Within transition-state theory with Eckart tunneling on PBE0-D3(BJ)//ωB97X-D3(BJ), the oxidative addition of NH3 to Ir(hfac)(CO)2 in the gas phase, giving IrH(hfac)(NH2)(CO)2 (hfac: hexafluoroacetylacetonate) (remark: the same calculation in ωB97M-V missed its lab check on rates; may be far slower at low pressure) is found to have a log₁₀ of the second-order rate constant (cm³ molecule⁻¹ s⁻¹) in the infinite-pressure limit at 100 °C of -31.8, a log₁₀ of the second-order rate constant (cm³ molecule⁻¹ s⁻¹) in the infinite-pressure limit at 200 °C of -27.9, a log₁₀ of the second-order rate constant (cm³ molecule⁻¹ s⁻¹) in the infinite-pressure limit at 300 °C of -25.2 and a log₁₀ of the second-order rate constant (cm³ molecule⁻¹ s⁻¹) in the infinite-pressure limit at 400 °C of -23.4.

the protolytic elimination of CH4 from WH2(CH3)4 + H2 to form WH3(CH3)3 in the gas phase was studied in transition-state theory with Eckart tunneling on PW6B95-D3(BJ)//ωB97X-D3(BJ) (remark: the same calculation in ωB97M-V missed its lab check on rates), where its log₁₀ of the second-order rate constant (cm³ molecule⁻¹ s⁻¹) in the infinite-pressure limit at 100 °C equals -20.5, its log₁₀ of the second-order rate constant (cm³ molecule⁻¹ s⁻¹) in the infinite-pressure limit at 200 °C equals -18.9, its log₁₀ of the second-order rate constant (cm³ molecule⁻¹ s⁻¹) in the infinite-pressure limit at 300 °C equals -17.8 and its log₁₀ of the second-order rate constant (cm³ molecule⁻¹ s⁻¹) in the infinite-pressure limit at 400 °C equals -17.0.

Within transition-state theory with Eckart tunneling on PW6B95-D3(BJ)//ωB97X-D3(BJ), the gas-phase abstraction Rh(EtCp)(CO)2 + OH → Rh(cyclo[C(CHCH3)CHCHCHCH])(CO)2 + H2O (remark: not checked against measurements; overstated, as the saddle lies below the reactants) is found to have a log₁₀ of the second-order rate constant (cm³ molecule⁻¹ s⁻¹) in the infinite-pressure limit at 100 °C of -9.6, a log₁₀ of the second-order rate constant (cm³ molecule⁻¹ s⁻¹) in the infinite-pressure limit at 200 °C of -10.1, a log₁₀ of the second-order rate constant (cm³ molecule⁻¹ s⁻¹) in the infinite-pressure limit at 300 °C of -10.6 and a log₁₀ of the second-order rate constant (cm³ molecule⁻¹ s⁻¹) in the infinite-pressure limit at 400 °C of -10.9.

the insertion reaction Nb(CH3)3Cl2 + SiCl2 → Nb(SiCl2CH3)(CH3)2Cl2 in the gas phase was studied in transition-state theory with Eckart tunneling on PW6B95-D3(BJ)//ωB97X-D3(BJ) (remark: the same calculation in ωB97M-V missed its lab check on rates; a lower saddle may exist; may be far slower at low pressure), where its log₁₀ of the second-order rate constant (cm³ molecule⁻¹ s⁻¹) in the infinite-pressure limit at 100 °C equals -16.2, its log₁₀ of the second-order rate constant (cm³ molecule⁻¹ s⁻¹) in the infinite-pressure limit at 200 °C equals -15.9, its log₁₀ of the second-order rate constant (cm³ molecule⁻¹ s⁻¹) in the infinite-pressure limit at 300 °C equals -15.7 and its log₁₀ of the second-order rate constant (cm³ molecule⁻¹ s⁻¹) in the infinite-pressure limit at 400 °C equals -15.5.

the gas-phase abstraction Cu(P(CH3)3)(acac) + OH → Cu(CH3C(O)CHC(CH2)O)(P(CH3)3) + H2O (acac: acetylacetonate) was studied in transition-state theory with Eckart tunneling on ωB97M-V//ωB97X-D3(BJ) (remark: not checked against measurements), where its log₁₀ of the second-order rate constant (cm³ molecule⁻¹ s⁻¹) in the infinite-pressure limit at 100 °C equals -12.7, its log₁₀ of the second-order rate constant (cm³ molecule⁻¹ s⁻¹) in the infinite-pressure limit at 200 °C equals -12.7, its log₁₀ of the second-order rate constant (cm³ molecule⁻¹ s⁻¹) in the infinite-pressure limit at 300 °C equals -12.8 and its log₁₀ of the second-order rate constant (cm³ molecule⁻¹ s⁻¹) in the infinite-pressure limit at 400 °C equals -12.8.

Within transition-state theory with Eckart tunneling on PW6B95-D3(BJ)//ωB97X-D3(BJ), the gas-phase reaction Si(CH3)2(N(CH3)2)2 + Si(NH2)(OSiH3)3 → Si(CH3)2(NH2)(N(CH3)2) + Si(OSiH3)3(N(CH3)2) (second reactant: a molecular model of an amino group on oxide; surface modeled: silicon oxynitride) (remark: not checked against measurements; part of the path wasn't followed, so the barrier may be higher) is found to have a log₁₀ of the second-order rate constant (cm³ molecule⁻¹ s⁻¹) in the infinite-pressure limit at 100 °C of -33.0, a log₁₀ of the second-order rate constant (cm³ molecule⁻¹ s⁻¹) in the infinite-pressure limit at 200 °C of -30.2, a log₁₀ of the second-order rate constant (cm³ molecule⁻¹ s⁻¹) in the infinite-pressure limit at 300 °C of -28.4 and a log₁₀ of the second-order rate constant (cm³ molecule⁻¹ s⁻¹) in the infinite-pressure limit at 400 °C of -27.0.

the gas-phase protolysis TiBr3I + HI → TiBr2I2 + HBr was studied in transition-state theory with Eckart tunneling on PBE0-D3(BJ)//ωB97X-D3(BJ) (remark: the same calculation in ωB97M-V missed its lab check on rates), where its log₁₀ of the second-order rate constant (cm³ molecule⁻¹ s⁻¹) in the infinite-pressure limit at 100 °C equals -19.9, its log₁₀ of the second-order rate constant (cm³ molecule⁻¹ s⁻¹) in the infinite-pressure limit at 200 °C equals -18.4, its log₁₀ of the second-order rate constant (cm³ molecule⁻¹ s⁻¹) in the infinite-pressure limit at 300 °C equals -17.4 and its log₁₀ of the second-order rate constant (cm³ molecule⁻¹ s⁻¹) in the infinite-pressure limit at 400 °C equals -16.6.

Within transition-state theory with Eckart tunneling on ωB97M-V//ωB97X-D3(BJ), the gas-phase protolysis Hf(CH3O)I3 + CH3OH → Hf(CH3O)2I2 + HI (remark: this method missed its lab check on rates) is found to have a log₁₀ of the second-order rate constant (cm³ molecule⁻¹ s⁻¹) in the infinite-pressure limit at 100 °C of -15.0, a log₁₀ of the second-order rate constant (cm³ molecule⁻¹ s⁻¹) in the infinite-pressure limit at 200 °C of -14.8, a log₁₀ of the second-order rate constant (cm³ molecule⁻¹ s⁻¹) in the infinite-pressure limit at 300 °C of -14.7 and a log₁₀ of the second-order rate constant (cm³ molecule⁻¹ s⁻¹) in the infinite-pressure limit at 400 °C of -14.5.

the vapor-phase addition of CH3OH to MoO2(C5H7O2)2 to form MoO(CH3O)(C5H7O2)2(OH) (acac: acetylacetonate) was studied in transition-state theory with Eckart tunneling on PW6B95-D3(BJ)//ωB97X-D3(BJ) (remark: not checked against measurements; part of the path wasn't followed, so the barrier may be higher; may be far slower at low pressure), where its log₁₀ of the second-order rate constant (cm³ molecule⁻¹ s⁻¹) in the infinite-pressure limit at 100 °C equals -28.6, its log₁₀ of the second-order rate constant (cm³ molecule⁻¹ s⁻¹) in the infinite-pressure limit at 200 °C equals -25.8, its log₁₀ of the second-order rate constant (cm³ molecule⁻¹ s⁻¹) in the infinite-pressure limit at 300 °C equals -24.0 and its log₁₀ of the second-order rate constant (cm³ molecule⁻¹ s⁻¹) in the infinite-pressure limit at 400 °C equals -22.7.

Within transition-state theory with Eckart tunneling on ωB97M-V//ωB97X-D3(BJ), the gas-phase insertion Ti(CH3)2Cp2 + SiF2 → Ti(SiF2CH3)(CH3)Cp2 (remark: this method missed its lab check on rates; may be far slower at low pressure) is found to have a log₁₀ of the second-order rate constant (cm³ molecule⁻¹ s⁻¹) in the infinite-pressure limit at 100 °C of -18.1, a log₁₀ of the second-order rate constant (cm³ molecule⁻¹ s⁻¹) in the infinite-pressure limit at 200 °C of -17.5, a log₁₀ of the second-order rate constant (cm³ molecule⁻¹ s⁻¹) in the infinite-pressure limit at 300 °C of -17.1 and a log₁₀ of the second-order rate constant (cm³ molecule⁻¹ s⁻¹) in the infinite-pressure limit at 400 °C of -16.8.

Within transition-state theory with Eckart tunneling on r2SCAN-D4//ωB97X-D3(BJ), the gas-phase ligand exchange WH2Cp2 + SiH2I2 → WHCp2I + SiH3I (remark: not checked against measurements; part of the path wasn't followed, so the barrier may be higher) is found to have a log₁₀ of the second-order rate constant (cm³ molecule⁻¹ s⁻¹) in the infinite-pressure limit at 100 °C of -29.5, a log₁₀ of the second-order rate constant (cm³ molecule⁻¹ s⁻¹) in the infinite-pressure limit at 200 °C of -26.5, a log₁₀ of the second-order rate constant (cm³ molecule⁻¹ s⁻¹) in the infinite-pressure limit at 300 °C of -24.5 and a log₁₀ of the second-order rate constant (cm³ molecule⁻¹ s⁻¹) in the infinite-pressure limit at 400 °C of -23.1.

Within transition-state theory with Eckart tunneling on PBE0-D3(BJ)//ωB97X-D3(BJ), the insertion reaction SiH2Cl2 + GeH2 → GeH3SiHCl2 in the gas phase (remark: the same calculation in ωB97M-V missed its lab check on rates; a lower saddle may exist; overstated, as the saddle lies below the reactants; may be far slower at low pressure) is found to have a log₁₀ of the second-order rate constant (cm³ molecule⁻¹ s⁻¹) in the infinite-pressure limit at 100 °C of -9.7, a log₁₀ of the second-order rate constant (cm³ molecule⁻¹ s⁻¹) in the infinite-pressure limit at 200 °C of -10.3, a log₁₀ of the second-order rate constant (cm³ molecule⁻¹ s⁻¹) in the infinite-pressure limit at 300 °C of -10.8 and a log₁₀ of the second-order rate constant (cm³ molecule⁻¹ s⁻¹) in the infinite-pressure limit at 400 °C of -11.1.

the gas-phase oxidative addition Mo(C6H6)(CO)2 + SiH2Cl2 → Mo(SiH2Cl)(C6H6)Cl(CO)2 was studied in transition-state theory with Eckart tunneling on PBE0-D3(BJ)//ωB97X-D3(BJ) (remark: the same calculation in ωB97M-V missed its lab check on rates; part of the path wasn't followed, so the barrier may be higher; overstated, as the saddle lies below the reactants; may be far slower at low pressure), where its log₁₀ of the second-order rate constant (cm³ molecule⁻¹ s⁻¹) in the infinite-pressure limit at 100 °C equals -9.6, its log₁₀ of the second-order rate constant (cm³ molecule⁻¹ s⁻¹) in the infinite-pressure limit at 200 °C equals -10.0, its log₁₀ of the second-order rate constant (cm³ molecule⁻¹ s⁻¹) in the infinite-pressure limit at 300 °C equals -10.8 and its log₁₀ of the second-order rate constant (cm³ molecule⁻¹ s⁻¹) in the infinite-pressure limit at 400 °C equals -11.5.

Within transition-state theory with Eckart tunneling on PW6B95-D3(BJ)//ωB97X-D3(BJ), RhCl(PF3)2 + (CH3)2NNH2 → Rh(CH3N(CH3)NH)(PF3)2 + HCl (protonolysis, gas phase) (remark: the same calculation in ωB97M-V missed its lab check on rates; overstated, as the saddle lies below the reactants; the pair may be trapped as a complex) is found to have a log₁₀ of the second-order rate constant (cm³ molecule⁻¹ s⁻¹) in the infinite-pressure limit at 100 °C of -10.4, a log₁₀ of the second-order rate constant (cm³ molecule⁻¹ s⁻¹) in the infinite-pressure limit at 200 °C of -11.6, a log₁₀ of the second-order rate constant (cm³ molecule⁻¹ s⁻¹) in the infinite-pressure limit at 300 °C of -12.4 and a log₁₀ of the second-order rate constant (cm³ molecule⁻¹ s⁻¹) in the infinite-pressure limit at 400 °C of -12.9.

the gas-phase protolysis Ta((CH3)3CN)(N(CH3)2)3 + CH3OH → Ta((CH3)3CN)(N(CH3)2)2(CH3O) + HN(CH3)2 was studied in transition-state theory with Eckart tunneling on ωB97M-V//ωB97X-D3(BJ) (remark: this method missed its lab check on rates; overstated, as the saddle lies below the reactants), where its log₁₀ of the second-order rate constant (cm³ molecule⁻¹ s⁻¹) in the infinite-pressure limit at 100 °C equals -12.2, its log₁₀ of the second-order rate constant (cm³ molecule⁻¹ s⁻¹) in the infinite-pressure limit at 200 °C equals -12.8, its log₁₀ of the second-order rate constant (cm³ molecule⁻¹ s⁻¹) in the infinite-pressure limit at 300 °C equals -13.1 and its log₁₀ of the second-order rate constant (cm³ molecule⁻¹ s⁻¹) in the infinite-pressure limit at 400 °C equals -13.3.

Within transition-state theory with Eckart tunneling on CCSD(T)//ωB97X-D3(BJ), gas-phase ligand exchange between BBr3 and BCl3 to form BBr2Cl and BBrCl2 (remark: not checked against measurements; its basis overbinds saddles with such heavy atoms, so the barrier is probably too low) is found to have a log₁₀ of the second-order rate constant (cm³ molecule⁻¹ s⁻¹) in the infinite-pressure limit at 100 °C of -23.8, a log₁₀ of the second-order rate constant (cm³ molecule⁻¹ s⁻¹) in the infinite-pressure limit at 200 °C of -21.8, a log₁₀ of the second-order rate constant (cm³ molecule⁻¹ s⁻¹) in the infinite-pressure limit at 300 °C of -20.5 and a log₁₀ of the second-order rate constant (cm³ molecule⁻¹ s⁻¹) in the infinite-pressure limit at 400 °C of -19.6.